First-principles data

Crystal	Space group	Method	Distance to the next valence band [eV]
YScUO₆	P3̄1c	DFT (r2SCAN)	0.21
Ba₂ZnO₂F₂	I4/mmm	DFT (r2SCAN)	1.49
LiPb₂IO₆	C2/m	DFT (r2SCAN)	0.18
LuTa₃O₉	Pnma	DFT (r2SCAN)	0.05